{"compound": "BiNaZn", "space_group": "Pnma, #62", "method": "r²SCAN+rVV10", "magnetic moment per atom [μB per atom]": 0.00}
{"compound": "NiPd2Cu", "space_group": "P4/mmm", "method": "DFT-PBEsol", "magnetic moment per atom [μB per atom]": 0.24}
{"compound": "PdTaBO6", "space_group": "C2/c", "method": "DFT-r2SCAN", "magnetic moment per atom [μB per atom]": 0.00}
{"compound": "MnO7SeW", "space_group": "P2_1/c, #14", "method": "HSE06+D3", "remark": "the magnetic order is undecided", "magnetic moment per atom [μB per atom]": 0.30}